First-principles data

formula  system  method  remark  result
otherwise H-terminated 4H-SiC(000$\bar{1}$) with bilayer steps  reaction SiCl3CH3(g) → SiCl2CH3* + Cl* (dissociative adsorption) at two neighbouring atoms of a step's edge (bare Si and bare Si), in-plane supercell area 2.62 nm²  transition-state theory on r2SCAN+rVV10  this method missed its lab check on barriers; a barrierless path may exist; a higher saddle may lie on the way; a spin crossing wasn't calculated; a structure isn't fully relaxed; its electronic state is in doubt  log10 of the rate of crossing the barrier in s⁻¹ (from the gas at 1 Torr, per free site, 1100 °C) 1.4; log10 of the rate of crossing the barrier in s⁻¹ (from the gas at 1 Torr, per free site, 1350 °C) 1.6; log10 of the rate of crossing the barrier in s⁻¹ (from the gas at 1 Torr, per free site, 1600 °C) 1.7
OH-terminated α-cristobalite SiO$_2$(101), 4.9 single SiOH/nm²  reaction O-Hf(C5H5)(NMe2)(OH)* + H2O → O-Hf(C5H5)(OH)2* + HNMe2 (co-reactant's ligand exchange; following O-H* + HfCp(NMe2)3 → O-Hf(C5H5)(NMe2)2* + HNMe2 and then O-Hf(C5H5)(NMe2)2* + H2O → O-Hf(C5H5)(NMe2)(OH)* + HNMe2; the grafted Hf is bonded to one O of the surface), in-plane supercell area 1.63 nm²  transition-state theory on HSE06-D3(BJ)//r2SCAN+rVV10  r2SCAN+rVV10 missed its lab check on barriers  log10 of the rate of crossing the barrier in s⁻¹ (from the gas at 1 Torr, per free site, 100 °C) 4.7; log10 of the rate of crossing the barrier in s⁻¹ (from the gas at 1 Torr, per free site, 200 °C) 3.8; log10 of the rate of crossing the barrier in s⁻¹ (from the gas at 1 Torr, per free site, 300 °C) 3.2; log10 of the rate of crossing the barrier in s⁻¹ (from the gas at 1 Torr, per free site, 400 °C) 2.8; log10 of the rate constant of crossing the barrier in s⁻¹ (from the adsorbed state, 100 °C) 7.3; log10 of the rate constant of crossing the barrier in s⁻¹ (from the adsorbed state, 200 °C) 8.1
Si0.5Ge0.5(100)-(2×1), with one Cl on each dimer atom  etch step (*Ge)2GeCl2 + Cl2(g) → (*Ge)GeCl3 + *GeCl (Cl2 breaking the Ge-Ge back bond; once the site has reacted with 1 Cl2), at a site where one Ge atom starts bonded to Cl at 2.14, Cl at 2.25, Ge at 2.43, Ge at 2.53 Å, 1.22 nm² cell  transition-state theory on ωB97M-V//r2SCAN+rVV10  r2SCAN+rVV10 missed its lab check on barriers; a lower path may exist; includes the strain of a crowded layer; one random arrangement of the alloy  log10 of the rate of crossing the barrier in s⁻¹ (from the gas at 1 Torr, per free site, 25 °C) -3.3; log10 of the rate of crossing the barrier in s⁻¹ (from the gas at 1 Torr, per free site, 250 °C) -0.9; log10 of the rate of crossing the barrier in s⁻¹ (from the gas at 1 Torr, per free site, 600 °C) 0.6; log10 of the rate constant of crossing the barrier in s⁻¹ (from the adsorbed state, 25 °C) 3.4; log10 of the rate constant of crossing the barrier in s⁻¹ (from the adsorbed state, 250 °C) 6.9
otherwise H-terminated Si(110)  reaction SiH3Cl(g) → SiH2Cl* + H* (dissociative adsorption) at two top atoms that surface each other across a trough (bare Si and bare Si), in-plane supercell area 1.25 nm²  transition-state theory on rev-vdW-DF2//r2SCAN+rVV10  r2SCAN+rVV10 missed its lab check on barriers  log10 of the rate of crossing the barrier in s⁻¹ (from the gas at 1 Torr, per free site, 400 °C) 3.6; log10 of the rate of crossing the barrier in s⁻¹ (from the gas at 1 Torr, per free site, 600 °C) 3.4; log10 of the rate of crossing the barrier in s⁻¹ (from the gas at 1 Torr, per free site, 800 °C) 3.3; log10 of the rate of crossing the barrier in s⁻¹ (from the gas at 1 Torr, per free site, 1000 °C) 3.3
amorphous AlF3  ligand transfer F* + Al(CH3)3 → CH3* + AlF(CH3)2, which hands CH3 to a top Al atom (originally bonded to 5 F), 1.39 nm² cell  transition-state theory on RPBE//r2SCAN+rVV10  r2SCAN+rVV10 missed its lab check on barriers; a higher saddle may lie on the way; one site of one small amorphous model; the products lie above the transition state  log10 of the rate of crossing the barrier in s⁻¹ (from the gas at 1 Torr, per free site, 250 °C) -1.4; log10 of the rate of crossing the barrier in s⁻¹ (from the gas at 1 Torr, per free site, 350 °C) -1.2; log10 of the rate constant of crossing the barrier in s⁻¹ (from the adsorbed state, 150 °C) 10.6; log10 of the rate constant of crossing the barrier in s⁻¹ (from the adsorbed state, 250 °C) 11.0; log10 of the rate constant of crossing the barrier in s⁻¹ (from the adsorbed state, 350 °C) 11.3
otherwise H-covered Si0.75Ge0.25(001)-2×1  reaction Si2H6(g) → SiH3* + SiH3* (dissociative adsorption) at the two atoms of one dimer (bare Si and bare Si), 2.41 nm² cell  transition-state theory on HSE06-D3(BJ)//r2SCAN+rVV10 with a ωB97M-V cluster correction  r2SCAN+rVV10 missed its lab check on barriers; one random arrangement of the alloy  log10 of the rate of crossing the barrier in s⁻¹ (from the gas at 1 Torr, per free site, 400 °C) 2.0; log10 of the rate of crossing the barrier in s⁻¹ (from the gas at 1 Torr, per free site, 600 °C) 2.0; log10 of the rate of crossing the barrier in s⁻¹ (from the gas at 1 Torr, per free site, 800 °C) 2.0; log10 of the rate of crossing the barrier in s⁻¹ (from the gas at 1 Torr, per free site, 1000 °C) 2.0; log10 of the rate constant of crossing the barrier in s⁻¹ (from the adsorbed state, 400 °C) 9.0; log10 of the rate constant of crossing the barrier in s⁻¹ (from the adsorbed state, 600 °C) 9.8
clean (110)-oriented GaAs surface  reaction PH3(g) → PH2* + H* (dissociative adsorption; PH2 goes to the Ga atom and H to the As atom) at two top atoms that surface each other across a trough (bare Ga and bare As), in-plane supercell area 1.35 nm²  transition-state theory on ωB97M-V//r2SCAN+rVV10  r2SCAN+rVV10 missed its lab check on barriers  log10 of the rate of crossing the barrier in s⁻¹ (from the gas at 1 Torr, per free site, 400 °C) 1.2; log10 of the rate of crossing the barrier in s⁻¹ (from the gas at 1 Torr, per free site, 550 °C) 1.4; log10 of the rate of crossing the barrier in s⁻¹ (from the gas at 1 Torr, per free site, 700 °C) 1.6; log10 of the rate constant of crossing the barrier in s⁻¹ (from the adsorbed state, 400 °C) 6.1; log10 of the rate constant of crossing the barrier in s⁻¹ (from the adsorbed state, 550 °C) 7.2; log10 of the rate constant of crossing the barrier in s⁻¹ (from the adsorbed state, 700 °C) 8.0
β-phase Si$_3$N$_4$(0001) at coverages of 6.0 NH$_2$ nm⁻² and 6.0 NH nm⁻²  reaction N-SiH2(NEt2)* + NH2 → N-SiH(NEt2)* + NH3 (hydrogen abstraction by a radical; following N-H* + SiH2(NEt2)2 → N-SiH2(NEt2)* + HNEt2; the grafted Si is bonded to one NH of the surface), A$_{cell}$ = 1.50 nm²  transition-state theory on r2SCAN+rVV10  not checked against measurements  log10 of the rate of crossing the barrier in s⁻¹ (from the gas at 1 Torr, per free site, 300 °C) 5.1; log10 of the rate of crossing the barrier in s⁻¹ (from the gas at 1 Torr, per free site, 400 °C) 4.9
hydroxylated α-Al$_2$O$_3$ substrate, (0001) face, bridging OH site density 15.3 nm⁻²  reaction O-H* + SiH4 → O-SiH3* + H2 (first ligand exchange), in-plane supercell area 1.37 nm²  transition-state theory on rev-vdW-DF2//r2SCAN+rVV10  r2SCAN+rVV10 missed its lab check on barriers  log10 of the rate of crossing the barrier in s⁻¹ (from the gas at 1 Torr, per free site, 100 °C) -13.5; log10 of the rate of crossing the barrier in s⁻¹ (from the gas at 1 Torr, per free site, 200 °C) -10.2; log10 of the rate of crossing the barrier in s⁻¹ (from the gas at 1 Torr, per free site, 300 °C) -8.1; log10 of the rate of crossing the barrier in s⁻¹ (from the gas at 1 Torr, per free site, 400 °C) -6.5; log10 of the rate constant of crossing the barrier in s⁻¹ (from the adsorbed state, 100 °C) -7.0; log10 of the rate constant of crossing the barrier in s⁻¹ (from the adsorbed state, 200 °C) -3.1
H-passivated Ge(111)  reaction Si3H8(g) + H* → SiH3* + Si2H6(g) (exchange with a surface group; the two bonds swap partners) at a surface Ge atom, in-plane supercell area 1.25 nm²  transition-state theory on r2SCAN+rVV10  not checked against measurements  log10 of the rate of crossing the barrier in s⁻¹ (from the gas at 1 Torr, per free site, 300 °C) -14.7; log10 of the rate of crossing the barrier in s⁻¹ (from the gas at 1 Torr, per free site, 400 °C) -12.2; log10 of the rate of crossing the barrier in s⁻¹ (from the gas at 1 Torr, per free site, 500 °C) -10.4; log10 of the rate constant of crossing the barrier in s⁻¹ (from the adsorbed state, 300 °C) -5.4; log10 of the rate constant of crossing the barrier in s⁻¹ (from the adsorbed state, 400 °C) -2.7; log10 of the rate constant of crossing the barrier in s⁻¹ (from the adsorbed state, 500 °C) -0.7
adsorbate-free Ge(001)-(2×1)  reaction PH3(g) → PH2* + H* (dissociative adsorption; PH2 goes to the Ge atom and H to the Sn atom) at the two atoms of one dimer (bare Ge and bare Sn), in-plane supercell area 2.56 nm²  transition-state theory on r2SCAN+rVV10  this method missed its lab check on barriers  log10 of the rate of crossing the barrier in s⁻¹ (from the gas at 1 Torr, per free site, 300 °C) 2.0; log10 of the rate of crossing the barrier in s⁻¹ (from the gas at 1 Torr, per free site, 400 °C) 2.0; log10 of the rate of crossing the barrier in s⁻¹ (from the gas at 1 Torr, per free site, 500 °C) 2.0; log10 of the rate constant of crossing the barrier in s⁻¹ (from the adsorbed state, 300 °C) 3.4; log10 of the rate constant of crossing the barrier in s⁻¹ (from the adsorbed state, 400 °C) 4.7; log10 of the rate constant of crossing the barrier in s⁻¹ (from the adsorbed state, 500 °C) 5.7